Calculated properties

According to r2SCAN, Ba2ZnO2I2 (C2/m) has a shear modulus of 15 GPa and a Young's modulus of 40 GPa.
According to r2SCAN+U+rVV10, MnSe2O5 (C2/c) has a magnetic moment of 0.00 μB per atom.